Computed values

ZnHfO3 [R-3] | PBE0, of the electrons alone, at long wavelengths | linear birefringence 0.106 | refraction index 2.009
Ge2Te3 [P-31m] | r2SCAN+rVV10 | shear modulus of elasticity 13 GPa | elastic modulus 35 GPa
CaGe(PO4)2 [C2/c] | PBE0 | total magnetic moment per atom 0.00 μB/atom
ZrTiAs2 [P63mc] | DFT (r2SCAN) | phonon-limited resistivity at 300 K along the most conductive direction (r2SCAN, with any spin-orbit correction) 36.91 μΩ·cm